Simulation summary

At the DFT (r2SCAN) level, ZnFeO3 (space group P-1, No. 2) shows a volume of 10.0 Å³/atom.

At the DFT (r2SCAN) level, MgRu4Sn3 (space group R-3m) shows a volume of 16.0 Å³/atom.

According to DFT (r2SCAN), VRhGe (space group Pnma, No. 62) has a volume of 14.6 Å³/atom.

At the r2SCAN+rVV10 level, RbOH·4H2O (space group Imm2, No. 44) shows a volume of 9.5 Å³/atom.